We ran DFT (r2SCAN) on the 21 Ga atoms in amorphous oxide with a metal composition of In:Ga:Zn = 1:3:6 (defect-free, melt-quenched sample 6) (remark: not checked against measurements; a learned potential made the glass) and found that its σ of the initial-state Ga 1s CLS over atoms is 0.31 eV, its lowest initial-state Ga 1s BE shift relative to the site average is -0.60 eV and its highest Ga 1s binding energy shift from the atoms' average in the initial-state approximation is 0.51 eV.
When the gas-phase ion-pair formation e⁻ + SnCl(NMe2)2 → SnCl(NMe2)⁻ + NMe2⁺ (rearranged) + e⁻ is calculated with PBE0-D3(BJ)//ωB97X-D3(BJ) (remark: not checked against measurements), the thermochemical threshold at 0 K is 5.71 eV.
We ran r2SCAN on HSE06 geometries on Sc on Al's site next to a vacancy of N in wurtzite AlN (space group P63mc) (charge -2, spin 1/2, about C1 symmetry, nucleus: Sc with 3 N at 2.13 to 2.18 Å, part of the defect and with the most spin) and found that its integrated spin magnetization in the atom's Voronoi volume is 0.359 electrons.
We ran harmonic transition-state theory on RPBE//rev-vdW-DF2 on the reaction Cu(hfac)2* → Cu(hfac)* + hfac* on Al/Cu-terminated θ-CuAl2(101) (hfac: hexafluoroacetylacetonate) (remark: the surface itself rearranges; the program warned about an electronic state; it probably has a faster way to split; no saddle was found on the path; further bonds break past the saddle) and found that its log10 of the reverse rate constant in s⁻¹ at 300 °C, per site at unit coverages is 9.7.
We ran LAK on r2SCAN geometries on an O atom (bonded to 3 In; to 4 In without the defect; 2.30 Å from the defect) at an O vacancy (charge +2; the missing O was bonded to 3 In; nearest metals In at 2.1 Å, In at 2.5 Å, In at 2.8 Å, Zn at 3.0 Å and Zn at 3.3 Å) in amorphous In-Zn oxide (In:Zn = 2:1) (remark: such values missed their lab check; a learned potential made the glass; includes a lasting rearrangement of the glass) and found that its C_Q(¹⁷O) is 3.10 MHz.
We ran HSE06 ΔSCF on r2SCAN geometries on a complex of Mg at the Al position and H at an interstitial site in rhombohedral perovskite lanthanum aluminum oxide (charge -2, atom: O with 1 Al at 1.83 Å, 1 Mg at 2.06 Å and 4 La at 2.30 to 3.13 Å, 2.0 Å from the defect) (remark: such values missed their lab check) and found that its O 1s XPS chemical shift relative to the defect-free host is -1.09 eV.
When a complex of In at the Ga position and Li at the Ga position in beta-gallia (space group C2/m) (charge -1, spin 1/2, on the Ga site with 4 O at a mean 1.84 Å and the Ga site with 6 O at a mean 2.00 Å, about C1 symmetry, nucleus: Ga with 4 O at 1.78 to 1.88 Å, 3.23 Å from the atom with the most spin) is calculated with r2SCAN on HSE06 geometries (remark: the isotropic part lacks core polarization; in a test radical the isotropic part was over 25% off the all-electron value), the isotropic hyperfine parameter a(⁶⁹Ga) is -18.8 MHz and the ⁶⁹Ga anisotropic hyperfine parameter b (A∥ = a + 2b) is 0.48 MHz.
We ran optB88-vdW//rev-vdW-DF2 on the MoO2Cl–Cl bond-breaking step MoO2Cl2* → MoO2Cl* + Cl* on Si-terminated t-MoSi2(112) with 4.0 N(CH3)2 nm⁻² preadsorbed (1.24 nm² surface supercell) (remark: the same calculation in rev-vdW-DF2 missed its lab check on clean surfaces' barriers; the saddle has no imaginary mode on a rigid slab; the surface itself rearranges) and found that its difference in gas-referenced transition-state energy between the covered and clean surfaces (covered − clean) is 0.14 eV.
We ran r2SCAN on HSE06 geometries on a complex of Al at the Si position and S at the O position in alpha-quartz silicon(IV) oxide (space group P3221) (charge 0, spin 1/2, about C1 symmetry, nucleus: O with 2 Si at 1.61 to 1.62 Å, 3.36 Å from the atom with the most spin) and found that its ¹⁷O C_Q is -5.08 MHz and its integrated spin magnetization in the atom's Voronoi volume is 0.013 electrons.
When a complex of Sc at the Hf position and Li at an interstitial site in baddeleyite-type hafnium dioxide (charge +1, spin 1/2, about C1 symmetry, nucleus: O with 3 Hf at 2.04 to 2.16 Å, 2.73 Å from the atom with the most spin) is calculated with PBEsol on HSE06 geometries (remark: the sign means little, as η is near 1), the ¹⁷O C_Q is 1.10 MHz.
When a free-standing 1.19 nm thick (111) film of Ag (space group Fm-3m) (5 atomic layers, with 6.9 H atoms/nm² adsorbed in an ordered layer on the top face, 300 K, current along [10-1]) is calculated with PBEsol on rescaled r2SCAN geometries (remark: not checked against measurements), the G_ball/W is 8.36 G₀/nm, the ballistic conductance per unit area is 0.554 ×10¹⁵ S/m², the ballistic conductance per area normalized to the bulk value is 0.599, the conductivity relative to bulk at the same constant relaxation time is 0.427 and the ballistic conductance relative to the clean film along the same crystal direction is 0.594.
We ran transition-state theory on r2SCAN+rVV10 on a single Ag atom adsorbed at the B step edge (triangular microfacet) of Au(111) (remark: this method missed its lab check on barriers; only a scale, as the barrier is under 3 kT) and found that its rate constant k(100 °C) per path for terrace hops is 1.2e+11 s⁻¹, its rate constant k(250 °C) per path for terrace hops is 2.3e+11 s⁻¹ and its rate constant k(400 °C) per path for terrace hops is 3.4e+11 s⁻¹.
We ran RPBE//rev-vdW-DF2 on CH3CH2I* → CH2CH2I* + H* on Ir(111) at a MeCp precoverage of 1.9 nm⁻² (1.61 nm² surface supercell) (remark: not checked against measurements) and found that its surface reaction energy ΔE, each adsorbate in its own cell is 0.40 eV.
We ran r2SCAN on r2SCAN+rVV10 geometries on the reaction Ga-O + HBr → Ga-Br + H-O of one molecule with one Ga-O bond in amorphous phase of InGaZnO4 (single site picked for low TS energy, d(Ga–O) = 2 Å, attacked Ga coordination 5 O, leaving O coordination 2 Ga + 2 In, angles to the bond at that O = 93°, 100°, 121°) (remark: the same calculation in r2SCAN+rVV10 missed its lab check on reaction energies; a learned potential made the glass; other bonds change too; the search is unsure in glasses with a metal; the molecule falls apart with no barrier; the attacked bond doesn't fully break; includes a lasting rearrangement of the glass) and found that its ΔE_rxn (vs. free molecule + empty glass, negative = favourable) is -0.20 eV.
When Al on Y's site next to interstitial O in cubic Y2O3 (space group Ia-3) (in its lowest form at each charge) is calculated with DD-r2SCAN (remark: not checked against measurements), the lowest principal value of the defect elastic dipole, q = -2, Fermi energy at the valence-band maximum (expansion positive) is 0.0 eV, the elastic dipole P_mid (intermediate eigenvalue, positive for outward expansion of the crystal), charge -2, E_F = VBM is 2.2 eV and the elastic dipole tensor, max. principal value (q = -2, E_F at VBM, > 0 for expansion) is 15.9 eV.
We ran r2SCAN on HSE06 geometries on a complex of Mo at the In position and Si at the In position in bixbyite indium sesquioxide (space group Ia-3) (charge +2, spin 1, on the In site with 6 O at a mean 2.19 Å and the In site with 6 O at a mean 2.19 Å, about C1 symmetry) and found that its total spin-up minus spin-down population of the In atoms is 0.08 electrons, its total spin-up minus spin-down population of the Mo atoms is 1.55 electrons, its total spin-up minus spin-down population of the O atoms is 0.37 electrons and its total spin-up minus spin-down population of the Si atoms is 0.00 electrons.